First-principles data

Within CCSD(T)//ωB97X-D3(BJ), the addition reaction OsO4 + Si2H6 → OsO2(SiH3O)2 in the gas phase (remark: not checked against measurements) is found to have a reaction enthalpy at 298 K of -258.4 kJ/mol.
the gas-phase reaction BH2(OiPr) → BH3 + Me2CO was studied in CCSD(T)//PBE0-D3(BJ) (remark: not checked against measurements), where its reaction enthalpy at 298 K equals 205.2 kJ/mol.
Within optB88-vdW//PBE0-D3(BJ), the gas-phase reaction Al(CH3)Br2 → AlBr2 + CH3 (remark: not checked against measurements) is found to have a reaction enthalpy at 298 K of 319.2 kJ/mol.
the gas-phase reaction BH2OC(CF3)(CHC(CF3)(O)) → BHOC(CF3)(CHC(CF3)(O)) + H was studied in rev-vdW-DF2//PBE0-D3(BJ) (remark: not checked against measurements), where its reaction enthalpy at 298 K equals 196.5 kJ/mol.
Within CCSD(T)//PBE0-D3(BJ), the gas-phase reaction InCl2(NEtMe) → InHCl2 + MeN=CHMe (remark: not checked against measurements) is found to have a reaction enthalpy at 298 K of 79.9 kJ/mol.
Within PBE0-D3(BJ), the gas-phase reaction SiEt(NMe2)3 → SiH(NMe2)3 + C2H4 (remark: not checked against measurements) is found to have a reaction enthalpy at 298 K of 140.6 kJ/mol and a reaction entropy at 298 K and 1 bar of 157 J/(mol K).
the gas-phase abstraction NbCl5 + H → NbCl4 + HCl was studied in CCSD(T)//ωB97X-D3(BJ) (remark: the same calculation in ωB97M-V missed its lab check on transition metals' reaction enthalpies), where its reaction enthalpy at 298 K equals -151.4 kJ/mol.
the vapor-phase ligand metathesis of TiCl4 with Al(C2H5)3 giving Ti(C2H5)Cl3 and Al(C2H5)2Cl was studied in ωB97M-V//ωB97X-D3(BJ) (remark: not checked against measurements), where its reaction enthalpy at 298 K equals -40.9 kJ/mol, its Gibbs energy of reaction at 100 °C and 1 bar equals -49.7 kJ/mol, its Gibbs energy of reaction at 200 °C and 1 bar equals -52.2 kJ/mol, its Gibbs energy of reaction at 300 °C and 1 bar equals -54.8 kJ/mol and its Gibbs energy of reaction at 400 °C and 1 bar equals -57.4 kJ/mol.
the gas-phase reaction Si(CH3)3(NHSi(CH3)3) + Si(OH)(OSiH3)3 → Si(CH3)3(OSi(OSiH3)3) + Si(CH3)3(NH2) (second reactant: a molecular model of a lone silanol; surface modeled: silica) was studied in ωB97M-V//ωB97X-D3(BJ) (remark: not checked against measurements), where its reaction enthalpy at 298 K equals -60.7 kJ/mol, its Gibbs energy of reaction at 100 °C and 1 bar equals -56.4 kJ/mol, its Gibbs energy of reaction at 200 °C and 1 bar equals -55.1 kJ/mol, its Gibbs energy of reaction at 300 °C and 1 bar equals -53.8 kJ/mol and its Gibbs energy of reaction at 400 °C and 1 bar equals -52.5 kJ/mol.
Within r2SCAN-D4//ωB97X-D3(BJ), the gas-phase reaction MoO2Br2 + C6H5OH → MoO2(OC6H5)Br + HBr (second reactant: a molecular model of a phenolic hydroxyl; surface modeled: an oxidised carbon mask, or a resist) (remark: not checked against measurements) is found to have a reaction enthalpy at 298 K of 14.7 kJ/mol.
the gas-phase ligand exchange InF3 + Al(CH3)3 → In(CH3)F2 + Al(CH3)2F was studied in PBE0-D3(BJ)//ωB97X-D3(BJ) (remark: not checked against measurements), where its reaction enthalpy at 298 K equals -167.0 kJ/mol.
H + RhF6 → HF + RhF5 (abstraction, gas phase) was studied in CCSD(T)//ωB97X-D3(BJ) (remark: the same calculation in ωB97M-V missed its lab check on transition metals' reaction enthalpies), where its reaction enthalpy at 298 K equals -399.4 kJ/mol.
the gas-phase reaction CH3CH(CH3)NCH2 → CH3CHCH2 + CH2NH was studied in PBE0-D3(BJ) (remark: not checked against measurements), where its reaction enthalpy at 298 K equals 103.3 kJ/mol and its reaction entropy at 298 K and 1 bar equals 172 J/(mol K).
the gas-phase oxidative addition Ru(Me-amd)2(CO) + SiH4 → RuH(Me-amd)2(SiH3)(CO) (Me-amd: N,N'-dimethylacetamidinate) was studied in r2SCAN-D4//ωB97X-D3(BJ) (remark: the same calculation in ωB97M-V missed its lab check on transition metals' reaction enthalpies; a species has a lower, rearranged form; the bond is only partly broken in the product), where its reaction enthalpy at 298 K equals -111.4 kJ/mol.
the gas-phase formation of GeH3SiH3 and H2 from GeH4 and SiH4 by silylation was studied in ωB97M-V//ωB97X-D3(BJ) (remark: not checked against measurements), where its reaction enthalpy at 298 K equals 2.4 kJ/mol, its Gibbs energy of reaction at 100 °C and 1 bar equals 2.3 kJ/mol, its Gibbs energy of reaction at 200 °C and 1 bar equals 1.7 kJ/mol, its Gibbs energy of reaction at 300 °C and 1 bar equals 0.6 kJ/mol and its Gibbs energy of reaction at 400 °C and 1 bar equals -0.7 kJ/mol.
Within CCSD(T)//PBE0-D3(BJ), the gas-phase reaction MoCp(allyl)(CO)2 + H2 → Mo(allyl)H(CO)2 + CpH (remark: not checked against measurements) is found to have a reaction enthalpy at 298 K of 302.3 kJ/mol.
Within optB88-vdW//PBE0-D3(BJ), the gas-phase reaction AlH(CH3)F → Al(CH3)F + H (remark: not checked against measurements) is found to have a reaction enthalpy at 298 K of 342.9 kJ/mol.
Within r2SCAN-D4//PBE0-D3(BJ), the gas-phase reaction CH3C(CH3)O → CH3C(CH2)O + H (remark: not checked against measurements) is found to have a reaction enthalpy at 298 K of 380.3 kJ/mol.
the gas-phase abstraction Pt(MeCp)(CH3)3 + NH2 → Pt(MeCp)(CH2)(CH3)2 + NH3 was studied in ωB97M-V//ωB97X-D3(BJ) (remark: this method missed its lab check on transition metals' reaction enthalpies), where its reaction enthalpy at 298 K equals -29.8 kJ/mol, its Gibbs energy of reaction at 100 °C and 1 bar equals -31.0 kJ/mol, its Gibbs energy of reaction at 200 °C and 1 bar equals -31.6 kJ/mol, its Gibbs energy of reaction at 300 °C and 1 bar equals -32.4 kJ/mol and its Gibbs energy of reaction at 400 °C and 1 bar equals -33.3 kJ/mol.
Within r2SCAN+rVV10//PBE0-D3(BJ), the gas-phase reaction CF3CHO → CF3CO + H (remark: not checked against measurements) is found to have a reaction enthalpy at 298 K of 368.8 kJ/mol.
Within ωB97M-V//ωB97X-D3(BJ), the gas-phase reaction MoF6 + Si(NH2)4 → Mo(NH2)F5 + SiF(NH2)3 (second reactant: a molecular model of an amino group; surface modeled: silicon nitride) (remark: not checked against measurements) is found to have a reaction enthalpy at 298 K of -66.1 kJ/mol, a Gibbs energy of reaction at 100 °C and 1 bar of -79.9 kJ/mol, a Gibbs energy of reaction at 200 °C and 1 bar of -83.4 kJ/mol, a Gibbs energy of reaction at 300 °C and 1 bar of -86.8 kJ/mol and a Gibbs energy of reaction at 400 °C and 1 bar of -90.2 kJ/mol.
the gas-phase reaction Al(N(CH3)2)2Cp → AlCp + CH3N(CH3)N(CH3)CH3 was studied in CCSD(T)//PBE0-D3(BJ) (remark: not checked against measurements), where its reaction enthalpy at 298 K equals 262.7 kJ/mol.
Within ωB97M(2)//PBE0-D3(BJ), the gas-phase reaction BMe2(NMe2) → BHMe2 + MeN=CH2 (remark: not checked against measurements) is found to have a reaction enthalpy at 298 K of 230.2 kJ/mol.
the gas-phase reaction Al(CH3)F2 → AlF2 + CH3 was studied in optB88-vdW//PBE0-D3(BJ) (remark: not checked against measurements), where its reaction enthalpy at 298 K equals 332.5 kJ/mol.